DFT results

Q: What does DFT-PBEsol give for Au2ZnGeSe4 (Pmn21) (remark: doubtful: the gap is so narrow that the bands may be inverted)?
A: The CBM effective mass is 0.21 m0.

Q: What does MACE-MPA-0 (machine-learned potential) give for La6Sn3O2 (I4/mmm) (remark: without LO-TO splitting)?
A: The highest-frequency Γ mode without LO–TO splitting is 246 cm⁻¹.